Simulation summary

Crystal; Symmetry; Theory; Result; measured
PbEu3Te4; Pmmm; r²SCAN+rVV10; "calculated density 7.02 g/cm^3; energy relative to competing phases 13 meV per atom; cohesive energy Ec 4.13 eV atom⁻¹; electronic density of states at the Fermi level N(EF) 0.06 per eV per atom"; -
Bi2ZnO6; P-31m; DFT-HSE06; computed band gap Eg 1.17 eV; Bi2ZnO6 (P42/mnm): optical gap = 1.7 eV (diffuse reflectance)